DFT results

## reaction in water in which H2O2, acting with HCl, oxidizes the Ge–Si bond of GeH(SiH3)2-SiH3 (a molecular model of SiGe), one-step oxidation mechanism, with 3 additional explicit waters, etchant as a preformed complex at 1 M
ωB97M-V/SMD//B3LYP-D4 results
remark: this method missed its lab check; the change with temperature is unreliable; ωB97M-V's barriers for Ge and SiGe are far above those from measured etch rates
activation free energy at 80 °C (largest rise from the reactants or any earlier minimum): 149.6 kJ mol⁻¹
base-10 logarithm of the per-bond Eyring rate in s⁻¹ at 80 °C and a pre-associated etchant concentration of 1 mol L⁻¹: -9.3

## corner-site SiH-Si bond of a Si10 cluster model of H-terminated Si(111), oxidized in water by a H2O2 + HCl mixture, one-step oxidation mechanism, with 3 additional explicit waters, etchant as a preformed complex at 1 M
ωB97M-V/SMD//B3LYP-D4 results
remark: this method missed its lab check; the change with temperature is unreliable
activation free energy at 80 °C (largest rise from the reactants or any earlier minimum): 142.1 kJ mol⁻¹
base-10 logarithm of the per-bond Eyring rate in s⁻¹ at 80 °C and a pre-associated etchant concentration of 1 mol L⁻¹: -8.2